Simulation summary

We ran SCAN+rVV10 on Si8Ge5CSn2 (space group Pm) (remark: doubtful: it includes the strain energy of another functional's geometry) and found that its energy of mixing from Si4C3Sn and Si4Ge3Sn in the R3m structure is 113.7 meV/atom.